Computed values

SmSCl [Pmmn] / vdW-DF-cx (remark: 4f moments left out) / net spin moment 0.0 μB/atom
KVO2(OH)2 [Fdd2] / DFT-r2SCAN / formation enthalpy -2.0 eV atom⁻¹